First-principles data

Q: What does r²SCAN+rVV10 give for a two-dimensional (2D) nanosheet of monoclinic TeSe₂ (C2/m) (4 layers)?
A: The ionization potential (IP) is 4.91 eV.

Task: estimate the r2SCAN result for the (11-20) facet of rhombohedral AlCrF₆ (R-3) (9.9 Å film).
Answer: ionization potential (IP) 8.42 eV